Simulation summary

According to HISS, the neutral Va_In defect (site 3 of 6) in ordered In₀.₇₅Ga₀.₂₅Te₀.₃₇₅Se₀.₆₂₅ (P3m1) (48-atom cell) (remark: doubtful) has a total magnetization of the cell of 1 μB.
At the r2SCAN+rVV10 level, the Pb_In defect (site 1 of 4) in Al₃In₄As₆Sb (Cm) (1 in 12) (remark: doubtful) shows a total magnetization of the cell of 0.250 μB and a highest spin moment of any atom of 0.035 μB.
At the DFT-PBEsol level, the neutral Va_Si defect (site 7 of 10) in SnSi₁₀C (Pm) (48-atom cell) (remark: doubtful) shows a total magnetization of the cell of 0.248 μB and a highest spin moment of any atom of 0.072 μB.
At the DFT-r2SCAN level, the neutral Va_Fe defect in TaFeRa₂O₆ (Fm3̄m) (40-atom cell) (remark: not the ground state; doubtful: the moment doesn't fit the electron count, so bands are partly filled on this k-mesh) shows a total magnetization of the cell of 14.3 μB and a highest spin moment of any atom of 3.823 μB.
At the DFT-HSE06 level, a neutral W vacancy in WCr2PtN (P4/mmm) (40-atom cell) shows a total magnetization of the cell of 1.232 μB and a highest spin moment of any atom of 2.778 μB.
According to DFT-PBEsol, the P_S defect in ordered Cd₀.₅Hg₀.₅C₂N₂S₂ (I4̄) (12.5% P) (remark: doubtful: it relaxed to a cell whose proportions differ from the given one's by over 8%) has a total magnetization of the cell of 1 μB and a highest spin moment of any atom of 0.213 μB.
At the DFT-r2SCAN level, the Br_S defect in ZnCu₂GeS₂Te₂ (C2) (1 in 8) shows a total magnetization of the cell of 0.993 μB and a highest spin moment of any atom of 0.153 μB.
At the TASK level, the Cr_Fe defect in H₄FeO₂Br₂ (C2/m) (1 in 5) shows a total magnetization of the cell of 20 μB and a highest spin moment of any atom of 3.873 μB.
At the DFT-PBEsol level, the Ge_N defect in rhombohedral β-CuCNS (1 in 13) shows a total magnetization of the cell of 1 μB and a highest spin moment of any atom of 0.113 μB.
According to DFT-r2SCAN, the Ti_Sc defect in ScCsS₂ (R3̄m) (1 in 7) has a total magnetization of the cell of 1 μB and a highest spin moment of any atom of 0.841 μB.
According to HSE03, the Zn_Ga defect in GaMnCu₂Se₄ (I4̄2m) (1 in 4) has a total magnetization of the cell of 15 μB and a highest spin moment of any atom of 4.265 μB.
According to BEEF-vdW, the Ir_Co defect (next to 5 Co, 8 Fe and 1 Ni) in NiPtCo₄Fe₆ (Amm2) (1 in 12) (remark: doubtful) has a total magnetization of the cell of 70.91 μB.
At the rev-vdW-DF2 level, the Sn_Mn defect in manganese thiophosphate (C2/m) (1 in 6) shows a total magnetization of the cell of 5 μB and a highest spin moment of any atom of 4.188 μB.
According to DFT-PBEsol, the Au_Zr defect in monoclinic zirconium(IV) oxide (P2₁/c) (1 in 8) has a total magnetization of the cell of 1 μB and a highest spin moment of any atom of 0.331 μB.
At the DFT (LDA) level, the neutral Clᵢ defect in Li₆PO₅Cl (F4̄3m) (52-atom cell) shows a total magnetization of the cell of 1 μB and a highest spin moment of any atom of 0.356 μB.
At the DD-PBE0 level, a neutral Cd vacancy (5-fold site) in CdZnGeO4 (Cm) (28-atom cell) shows a total magnetization of the cell of 2 μB and a highest spin moment of any atom of 0.553 μB.
According to PBEsol+D3(BJ), O substituting for F in Cs2NaTlF6 (Fm-3m) (4.17% O) has a total magnetization of the cell of 1 μB and a highest spin moment of any atom of 0.849 μB.
According to r2SCAN+D3(BJ)-ATM, Cl substituting for O (1-fold site) in SrCaS2O8 (P-3m1) (1 in 24) has a total magnetization of the cell of 1 μB and a highest spin moment of any atom of 0.262 μB.
According to MGGAC, the Ga_Si defect in indium pyrosilicate (C2/m) (1 in 8) has a total magnetization of the cell of 1.022 μB and a highest spin moment of any atom of 0.394 μB.
According to DFT-PBEsol, the Ru_Mn defect in PtMn₃ (Pm3̄m) (8.33% Ru) (remark: doubtful: the cells may be in different spin or electronic states, so their differences needn't come from the stated change) has a total magnetization of the cell of 5.191 μB.
According to r2SCAN+D4, a neutral Rb vacancy in RbKAuSb (P21/m) (32-atom cell) has a total magnetization of the cell of 1 μB.
At the PBEsol+SOC level, the Nb_Si defect in dimagnesium silicate (P3̄m1) (1 in 6) shows a total magnetization of the cell of 0.999 μB, a highest spin moment of any atom of 0.709 μB and a max. abs. orbital moment on a single atom of 0.711 μB.
According to mTASK, the Fe_Al defect in 2H delafossite silver aluminium oxide (1 in 8) has a total magnetization of the cell of 5 μB and a highest spin moment of any atom of 4.274 μB.
At the TPSSh level, Ga substituting for Cd in stannite Cu2CdSiTe4 (I-42m) (1 in 4) shows a total magnetization of the cell of 1 μB and a highest spin moment of any atom of 0.185 μB.
According to DFT-PBEsol, the Te_Cl defect (next to 1 Mn) in MnFr₂Cl₄ (I4/mmm) (1 in 16) has a total magnetization of the cell of 1 μB and a highest spin moment of any atom of 4.343 μB.
According to PBEsol0, the neutral Va_P defect (8-fold site) in ordered Rb₁.₅K₀.₅CuP (Pm) (32-atom cell) has a total magnetization of the cell of 1 μB and a highest spin moment of any atom of 0.035 μB.
According to r2SCAN+rVV10, the Zn_Bi defect in BiYO₃ (C2/c) (1 in 8) has a total magnetization of the cell of 1 μB and a highest spin moment of any atom of 0.302 μB.
According to TM, As substituting for O (site 3 of 3) in Ba5Ta4O15 (P-3m1) (1 in 15) (remark: doubtful) has a total magnetization of the cell of 0.127 μB and a highest spin moment of any atom of 0.046 μB.
At the r2SCAN+D3(BJ)-ATM level, the Bi_Ge defect in ZnLi₂GeS₄ (Pc) (1 in 4) shows a total magnetization of the cell of 1 μB and a highest spin moment of any atom of 0.174 μB.
According to r2SCANh, the Bi_W defect (site 1 of 3) in ordered WSe₀.₅Te₁.₅ (P6̄m2) (1 in 12) (remark: doubtful: a missing or small moment may come from starting with too little spin, or none) has a total magnetization of the cell of 0.000 μB and a highest spin moment of any atom of 0.000 μB.
At the r2SCAN+D3(BJ) level, W substituting for V in sulvanite-type Cu3VTe4 (P-43m) (1 in 4) shows a total magnetization of the cell of 1 μB and a highest spin moment of any atom of 0.623 μB.
At the LAK level, the Li_Ta defect in cubic potassium metatantalate (1 in 8) shows a total magnetization of the cell of 4 μB and a highest spin moment of any atom of 0.425 μB.